Compound  Symmetry  Case  observed  Functional  Calculated E_gap [eV]
zinc molybdenum oxide  I4_1/a  under 4 GPa pressure  ZnMoO4 (wolframite, P2/c) at ambient pressure: band gap 3.22 eV  HSE  3.18
Cd8S6SeTe  R3m  -1% uniaxial strain along [0001]  -  r2SCAN50  2.87
WV2B6  P6/mmm  -  -  r²SCAN  0.00
Li2SrCaAs2  P-3m1  -  -  GW (G₀W₀@PBEsol)  1.87